Compound	System	Functional	Remark	Bond length Rh-H [Å]	Shortest bond length Rh-Rh [Å]	Longest bond length Rh-Rh [Å]	Bond length Rh-C (to the adsorbate) [Å]
bare Rh(111) slab	surface Rh atom (bonded to H and 9 Rh, and to C of the adsorbate; 0.2 Å above the adsorbate-free surface's top heavy atom) beside reacted HCOOH (split into CHO2 (on Rh) and H (on Rh)), coverage = 1.01/nm2	r²SCAN+rVV10	other products may be lower	1.83	2.68	2.80	1.97